V_Si plus added H close to the interface between Si4O5N2 and Si(001), 3.4 angstroms inside the silicon from interface 1 / HSE06 (remark: one site in one model) / total spin magnetization in charge state -1 0.00 μB / nearest-neighbor distance of the H atom, to Si, charge state -1 1.491 Å / IAO charge of the H atom, charge state -1 -0.09 e
an O vacancy near the interface of SiO2 on Si(110), 5.1 Å into the amorphous SiO2 from interface 1, at a site bonded to 2 Si / r2SCAN (remark: one site in one model; shallow levels aren't counted) / stable charge state throughout the Si band gap 0.00 e
antipolar orthorhombic HfO2 (Pbca) with 6.25% of the cations replaced by Gd and 3.12% of the anions by F, zero stress, one Hf30Gd2O62F2 special quasirandom structure (SQS) / r²SCAN+rVV10 / V/N_cation 33.38 Å^3
sphalerite (ZnS), Co interstitial defect, lowest-energy structure on the migration pathway / PBEsol (remark: not checked against measurements) / relaxation volume ΔV_rel of the +1 charge state, Fermi energy at the valence band edge 6.8 Å^3 / relaxation volume in charge state +1 with the Fermi level at the conduction band minimum 15.6 Å^3
5-atom Mo cluster on the bare m-WO3(001) surface, lowest-lying isomer found, unreacted with the support / r²SCAN+rVV10 (remark: this method missed its lab check; includes a change of depth between the clusters; rests on an intact structure that is metastable against reacting with the surface) / energy cost of dividing into two surface-bound clusters with 3 and 2 atoms 0.22 eV
a single Sn adatom at a close-packed step of Ni(100) / r²SCAN+rVV10 (remark: this method missed its lab check on barriers) / upper-terrace diffusion barrier (hopping) 0.536 eV / migration barrier along the step bottom, by hopping 0.385 eV / barrier for adatom descent by rolling over the step edge, from the upper-edge site 0.955 eV / additional step-edge barrier for hopping down, taken as descent saddle energy minus terrace saddle energy 0.592 eV / step-descent barrier by exchange, from the upper step edge 0.944 eV / Ehrlich-Schwoebel (ES) barrier, exchange mechanism, as descent saddle minus terrace saddle 0.581 eV
AlH(CH3)2I* → AlH(CH3)I* + CH3* on the Al/Cu-terminated η2-CuAl(001) surface, indexed with b < c < a / harmonic transition-state theory on rev-vdW-DF2 (remark: this method missed its lab check on barriers; the saddle is mainly another motion than the bond's breaking) / log₁₀ of the forward rate constant kf (s⁻¹) at 200 °C 4.1 / log₁₀ of the forward rate constant kf (s⁻¹) at 300 °C 5.4 / log₁₀ of the forward rate constant kf (s⁻¹) at 400 °C 6.3 / log₁₀(k_−1/s⁻¹), reverse step, per site with θ = 1 for each reacting adsorbate, T = 300 °C 1.7
Pt in Fm-3m, no. 225, (243) face, vicinal to (111), no surface reconstruction / r²SCAN+rVV10 on rescaled PBEsol geometries (remark: not checked against measurements) / E_surf 2.24 J m-2 [measured: Pt (Fm-3m): mean surface energy 2.28 J/m² (at the melting point)]
Si-H cleavage by NH2O⁻(aq) in SiH2(SiH3)-H (cluster model for Si), microsolvated by 3 extra waters, 1 mol/L etchant, associative route / PBE0-D3(BJ)/SMD//B3LYP-D4 (remark: this method missed its lab check) / activation free energy at 25 °C (largest rise from the reactants or any earlier minimum) 65.4 kJ/mol / log10 of the pseudo-first-order Eyring rate constant per bond in s⁻¹ at 25 °C and 1 mol/L etchant 1.3
gaseous LaCl3(NHMe2), name: trichloro(dimethylamine)lanthanum / CCSD(T)//ωB97X-D3(BJ) (remark: not checked against measurements) / first vertical ionization energy 10.74 eV / adiabatic ionization potential (cation consists of loosely bound fragments) 8.97 eV / vertical electron affinity 0.13 eV / EA_ad 0.67 eV / anion vertical electron detachment energy (VEDE) 1.25 eV
gaseous Nb(SiMe3)Cl4⁻, doublet, anion of: tetrachloro(trimethylsilyl)niobium / ωB97X-D3(BJ) / largest Cl–Nb–Si bond angle 108 degrees
HCOOH on CH2CHCH2-precovered Rh(111) (3.0 CH2CHCH2/nm²), surface cell area 1.01 nm² / RPBE//rev-vdW-DF2 (remark: the same calculation in rev-vdW-DF2 missed its lab check on clean surfaces; an adsorbed state may be short-lived) / adsorption energy relative to that on the clean surface (positive = destabilized) 0.45 eV
initially clean Cu(100) after adsorption of 15.8 F atoms per nm², 1.01 nm² surface cell / r²SCAN+rVV10 (remark: a rebuilt layer, which a real surface needn't reach; this method missed its lab check on level shifts) / work function Φ 6.48 eV / Δφ vs. the unmodified surface 1.88 eV
amorphous SiO2 with 1.4 free OH per nm², etch step (*O)3Si(OH) + HF(g) + NH3(g) → (*O)3SiF + H2O(g) + NH3(g) (HF replacing OH, with NH3 as the proton's relay), at the Si that starts bonded to O at 1.62, O at 1.63, O at 1.65 and O at 1.66 Å, whose 1.62 Å bond breaks, 1.45 nm² cell / HSE06-D3(BJ)//r²SCAN+rVV10 with a CCSD(T) cluster correction (remark: r2SCAN+rVV10 missed its lab check on barriers; a lower path may exist; one patch of a glass that a learned potential made; one site of one small amorphous model; the surface is metastable, as it has a lower form) / ΔE‡ relative to the adsorbed reactants 0.66 eV / ΔETS vs. isolated reactants -0.62 eV / reverse activation energy from an intermediate 0.45 eV / overall reaction barrier, taken as the greatest climb from any state to a later one on the energy profile including desorption 0.89 eV
parallel bilayer of boron phosphide with its upper layer shifted 1/6 of the cell's long diagonal from Ab Ab stacking, sites lettered from the bottom, anions in capitals, Ab Bc is at 1/3 / r²SCAN+rVV10 (remark: not checked against measurements) / energy relative to Ab Bc stacking 25.16 meV per unit cell / perpendicular distance between facing atomic planes of neighbouring layers 3.947 Å / electrostatic potential difference (vacuum above minus vacuum below) 40.4 mV
amorphous ternary oxide containing indium and zinc in a mole ratio of 1 to 3, O atom (bonded to 1 In and 3 Zn; 1.98 Å from the defect) at an O vacancy (charge +2; the missing O was bonded to 2 In and 2 Zn; nearest metals Zn at 2.1 Å, Zn at 2.5 Å, In at 2.5 Å, Zn at 2.9 Å and In at 2.9 Å) / HSE06 on r²SCAN geometries (remark: such values missed their lab check; a learned potential made the glass; includes a lasting rearrangement of the glass) / C_Q(¹⁷O) 2.85 MHz
Ge(100)-(2×1):SH,H with one SH and one H per dimer and the SH groups aligned along one side of the row, reaction S-H* + AlMe3 → S-AlMe2* + CH4 (first ligand exchange), 1.28 nm² surface cell / r²SCAN+rVV10 (remark: not checked against measurements) / energy of adsorption before reaction, with negative values for bound states -0.83 eV / ΔE_rxn from the separated reactants to the separated products -2.10 eV / energy of reaction from isolated reactants to isolated products, at the best site identified -2.15 eV / reaction energy ΔE, separated reactants → adsorbed products (before desorption) -2.25 eV / desorption energy E_des (gaseous product) 0.15 eV
tetragonal rutile SnO2, Pt at the Sn position, total magnetic moment 1 μB for q = +1 and 0 μB for q = 0 / HISS (remark: such values missed their lab check) / PL band width W(0 K) for electron capture by the +1 state 0.55 eV
gas-phase ligand exchange Sc(N(CH3)2)3 + AlCl3 → Sc(N(CH3)2)2Cl + Al(N(CH3)2)Cl2 / PW6B95-D3(BJ)//ωB97X-D3(BJ) (remark: not checked against measurements) / ΔrH(298 K) -78.7 kJ/mol
the reaction ScCl3* + SiH3* → ScCl2* + SiH3Cl* on Sc/Si-terminated ScSi(010) (axes c < a < b) / RPBE//rev-vdW-DF2 (remark: this method puts whole depositions too far uphill) / ΔrE for separately adsorbed species 2.10 eV
polar orthorhombic (Pca21) HfO2 with Al on 6.25% of the cation sites and Nb on 6.25% of the cation sites, clamped to the polar phase's (001) plane at -2% biaxial strain, in its own lowest orientation, one quasi-random Hf28Al2Nb2O64 cell / LDA (remark: not checked against measurements) / short lattice constant of the pseudocubic cell 4.842 Å / intermediate edge length of the pseudocubic cell 5.075 Å / longest pseudocubic lattice parameter 5.191 Å
hydroxylated monoclinic HfO2(001), with 7.6 bridging OH per nm², reaction O-H* + (O)2Zr(C5H5)(NMe2)* → (O)3Zr(C5H5)* + HNMe2 (later ligand exchange; following O-H* + ZrCp(NMe2)3 → O-Zr(C5H5)(NMe2)2* + HNMe2 and then O-H* + O-Zr(C5H5)(NMe2)2* → (O)2Zr(C5H5)(NMe2)* + HNMe2; the grafted Zr is bonded to three O of the surface), 1.06 nm² cell / r²SCAN+rVV10 / TS bond length of the new H-N bond 1.43 Å / TS bond length of the scissile O-H bond 1.11 Å / TS bond length of the scissile Hf-N bond 3.39 Å / TS bond length of the scissile Zr-N bond 2.27 Å / TS imaginary frequency (lower bound) 330 cm-1
the reaction Al(iPr-amd)(CH3)* → Al(iPr-amd)* + CH3* on Al-terminated NiAl(100), iPr-amd: N,N'-diisopropylacetamidinate / harmonic transition-state theory on rev-vdW-DF2 (remark: this method missed its lab check on barriers; a much lower path may exist) / log₁₀ of the forward rate constant kf (s⁻¹) at 200 °C 2.8 / log₁₀ of the forward rate constant kf (s⁻¹) at 300 °C 5.0 / log₁₀ of the forward rate constant kf (s⁻¹) at 400 °C 6.5 / log₁₀(k_−1/s⁻¹), reverse step, per site with θ = 1 for each reacting adsorbate, T = 300 °C 3.9
reaction H2* → 2 H* on Al-terminated θ-CuAl2(001) precovered with 21.9 H per nm², surface cell area 1.46 nm² / optB88-vdW//rev-vdW-DF2 (remark: the same calculation in rev-vdW-DF2 missed its lab check on clean surfaces' barriers; a stray imaginary mode, so a lower structure may lie near; the surface itself rearranges; the layer rearranges into a higher form than its reference, and a lower one may exist) / transition-state energy relative to the adsorbed reactant 1.51 eV
amorphous ternary oxide containing indium and zinc in a mole ratio of 5 to 1, In atom (bonded to 6 O; 2.65 Å from the defect) (the higher in coupling of 2 such) at interstitial H (charge -1; as a hydroxyl; nearest metals Zn at 2.4 Å, In at 2.6 Å, In at 2.6 Å, In at 2.7 Å and In at 2.9 Å) / LAK on r²SCAN geometries (remark: such values missed their lab check, which had only other elements; a learned potential made the glass; metals trap two of the electrons, and in HSE06 such forms are almost never as stable as charge +1; includes a lasting rearrangement of the glass) / ¹¹⁵In C_Q 159 MHz
bixbyite In2O3, As at the O position, charge +2, spin 1/2, about C1 symmetry, nucleus: In with 4 O at 2.06 to 2.17 Å and 1 As at 2.43 Å, 2.43 Å from the atom with the most spin / HSE06 (remark: this charge is never the stable one) / CQ(¹¹⁵In) -182 MHz / η 0.21 / spin density integrated over the atom's Voronoi cell 0.004 electrons / Ns↑ − Ns↓ in the atom's PAW sphere -0.004 electrons / p-projected spin magnetization within the atom's PAW sphere -0.002 electrons / integrated d spin density inside the atomic PAW sphere 0.003 electrons
gas-phase dissociative electron attachment e⁻ + GeMe3Et → GeMe2Et⁻ + CH3 / CCSD(T)//ωB97X-D3(BJ) (remark: not checked against measurements) / Eth (thermochemical, 0 K) 2.18 eV
activated complex through which N2H4 oxidatively adds to NiCl2 in the gas phase to yield Ni(NH2)2Cl2, along the singlet reaction coordinate / ωB97X-V (remark: spin-contaminated) / length of the breaking N–N bond 2.29 Å / N-N Mayer bond order (breaking bond) 0.30 / distance between the Ni and N atoms of the bond being made 1.91 Å
a-Ta3N5, one He atom, guest in the most stable position of one cell, its centre 2.82 Å from the nearest atom of the empty glass, nearest guest–host pair He–N at 2.84 Å / PBE0-D3(BJ) on r²SCAN+rVV10 geometries (remark: not checked against measurements; a learned potential made the glass) / binding energy of the dissolved species in the host (free gas as zero, negative if bound) -0.02 eV
reactant complex of the gas-phase reaction Mo(cyclo[CH2CHCHCHCHCHCH])(CO)2 + Si(OH)(CH3)(OSiH3)2 → MoH(cyclo[CH2CHCHCHCHCHCH])(OSi(CH3)(OSiH3)2)(CO)2, singlet; second reactant: a molecular model of a silanol beside a methyl; surface modeled: a low-k organosilicate / PBE0-D3(BJ)//ωB97X-D3(BJ) (remark: not checked against measurements) / ΔH(298 K) relative to separated reactants -138.5 kJ/mol
bare Si0.5Ge0.5(100), with buckled dimers (p(2×2)), one impact of a neutral 15 eV Ar atom, incident along the normal, aimed at a point 0.1 Å from the highest Si atom, on a line that passes 0.10 Å from Si 0.9 Å below the top and 1.97 Å from Ge 3.1 Å below the top, slab at 0 K, at the moment of the greatest force on the projectile / r²SCAN molecular dynamics (remark: one trajectory, not a mean) / instantaneous force on the projectile 24.8 eV/Å / separation between the projectile and its nearest Si neighbour 1.64 Å / height of the topmost host atom minus that of the projectile -0.49 Å / instantaneous projectile kinetic energy 3.90 eV
amorphous HfAl2O5 with one added Co atom, charge state +3, averaged over the lowest-energy site in each cell / r2SCAN (remark: this method missed its lab check; a learned potential made the glass) / separation of the cobalt atom from its closest neighbor 1.81 Å